With revM06, we obtain for GaIn3S3Te (space group Pm, #6) ((001) plane strained biaxially by +1.5%, remaining dimensions unchanged) a calculated band gap Eg of 3.2 eV. With DFT-HSE06, we obtain for SnTe4Y2 (space group C2/m, #12) a calculated band gap Eg of 0.9 eV.